| Crystal | Space group | Theory | Remark | Formation energy from the elements [eV per atom] |
|---|---|---|---|---|
| Ta5Ti6NbAl12 | I4/mmm | r²SCAN | - | -0.37 |
| NiCu5 | C2/m | GGA-PBEsol | - | 0.00 |
| FeIr2Ni | I-4m2 | HSE | doubtful: it includes the strain energy of another functional's geometry | -0.09 |
| V4Mo5 | I4/mmm | r²SCAN | - | -0.13 |
| U2W | I4/mmm | GGA-PBEsol | - | 0.23 |
| GeGa2Te4 | I-4 | optB88-vdW | doubtful: it includes the strain energy of another functional's geometry | -0.16 |
| ordered CdS0.25Te0.75 | Pmn2_1 | LDA | - | -0.43 |
| ScSbS3 | P2_1/m | LDA | doubtful: it includes the strain energy of another functional's geometry | -1.18 |
| Sr3Zn3CdIn2Ga6 | C2 | PET-MAD-S 1.6 (machine-learned potential) | - | -0.44 |
| Y3RuIn3Ge2 | P-62m | GGA-PBEsol | - | -0.67 |
| Pd3Te | I-4 | r2SCAN-L | doubtful: it includes the strain energy of another functional's geometry | -0.20 |
| Ti3Ru3Ir2PtSn3 | Imm2 | GGA-PBEsol | - | -0.58 |
| Hf2TiNi | P4/mmm | TM | doubtful: it includes the strain energy of another functional's geometry | -0.18 |
| Bi2TeSe3Cl8 | P1 | rev-vdW-DF2 | - | -0.75 |
| Tl4ZrSe4 | C2/m | TM | doubtful: it includes the strain energy of another functional's geometry | -0.72 |
| Y2Cr3FeCo2C2 | Fmmm | r²SCAN | not the ground state; doubtful | 0.14 |